Simulation summary

When Pt8Ge(001) (I4/mmm, No. 139) (7.9 Å film) is calculated with SCAN+rVV10, the electron work function is 5.73 eV.
We ran DFT-LDA on ScZrCoGe2 (C2/m, No. 12) (remark: doubtful: it includes the strain energy of another functional's geometry) and found that its E_f is -0.85 eV per atom.
When a Sn_Sb center in Y3Sb2S (P-3m1, No. 164) (1 in 8) is calculated with r²SCAN+rVV10+SOC, the average DOS within approximately ±0.4 eV of the Fermi level is 0.266 states/eV per atom.
When a Pd_Ta^{0} center in TaPdZn2 (P4/mmm, No. 123) (32-atom cell) is calculated with OFR2, the average DOS within approximately ±0.4 eV of the Fermi level is 0.478 states/eV per atom.